Computed values

Q: What does r2SCAN meta-GGA give for the (010) surface of Sr3Pd2Sn3 in C2/m (7.0 Å film)?
A: The workfunction is 3.62 eV.

Q: What does DFT (PBEsol) give for Ti<sub>3</sub>AuC in Pm-3m, No. 221?
A: The mean density of states in a window of roughly ±0.4 eV centred on E<sub>F</sub> is 0.686 states/eV per atom.

Q: What does HSE06 hybrid DFT give for the Rh<sub>5</sub>Ni<sub>4</sub> (101) surface in I4/mmm, No. 139 (slab thickness = 13.2 Å)?
A: The magnetic moment per atom is 1.09 μB per atom.

Task: estimate the DFT (PBEsol) result for ordered Sn<sub>0.5</sub>Si<sub>3</sub>Ge<sub>2.5</sub>C in P1, No. 1.
Answer: mean density of states in a window of roughly ±0.4 eV centred on E<sub>F</sub> 0.111 states/eV per atom

Task: estimate the MACE-MPA-0+D3(BJ) (machine-learned potential) result for Na<sub>2</sub>Li<sub>2</sub>ZrSO<sub>3</sub> in Cm, No. 8.
Answer: bulk modulus B<sub>0</sub> 56 GPa

Task: estimate the HSE06 hybrid DFT result for neutral Zn on the Cd site (Zn<sub>Cd</sub>) in Cd<sub>2</sub>SnZn<sub>2</sub>Te<sub>5</sub> in Cm, No. 8 (30 atoms/cell).
Answer: average nearest-neighbor outward relaxation at the defect site -0.143 Å and displacement d<sub>max</sub> of the most displaced host atom 0.155 Å

Q: What does DFT (PBEsol) give for the Zr<sub>2</sub>CoGa (010) surface in P2<sub>1</sub>/m, No. 11 (slab thickness = 7.5 Å)?
A: The surface formation energy is 1.95 J/m2.

Task: estimate the r2SCAN meta-GGA result for Ga substituting for Ge in pyrochlore Lu2Ge2O7 in Fd-3m (1 in 8).
Answer: unit-cell parameter a 9.835 Å, average of the 6 shortest interatomic distances from the doping site 1.966 Å and ΔV<sub>atom</sub>/V<sub>atom</sub> 0.616 %